When KTi2CP (space group P4mm) is calculated with WC, the DOS near E_F (about ±0.2 eV) is 0.295 states/eV per atom.
We ran AM05 on CrB-type ThRh and found that its DOS near E_F (about ±0.2 eV) is 0.599 states/eV per atom and its average Fermi velocity is 5.697 10⁵ m/s.
We ran r2SCAN meta-GGA on B2 MgAu (space group Pm-3m) and found that its DOS near E_F (about ±0.2 eV) is 0.258 states/eV per atom, its average Fermi velocity is 13.66 10⁵ m/s, its isotropically averaged Drude plasma energy is 9.007 eV and its direction-averaged ρλ is 8.818 10⁻¹⁶ Ω m².
We ran DFT (PBEsol) on hexagonal Be3InPSb2 (space group P-6m2) and found that its DOS near E_F (about ±0.2 eV) is 0.243 states/eV per atom.